Simulation summary

| Compound | Case | Theory | Remark | ⁷¹Ga quadrupole coupling C_Q (eQV_zz/h) [MHz] |
|---|---|---|---|---|
| amorphous InGaZnO₄ | Ga atom (bonded to 5 O; to 4 O without the defect; 2.44 Å from the defect) at interstitial H (charge -1; as a hydroxyl; nearest metals Zn at 2.4 Å, Ga at 2.4 Å, Zn at 2.7 Å, In at 3.1 Å and In at 3.3 Å) | LAK on r2SCAN geometries | such values missed their lab check; a learned potential made the glass; metals trap two of the electrons, and in HSE06 such forms are almost never as stable as charge +1; includes a lasting rearrangement of the glass | -22.8 |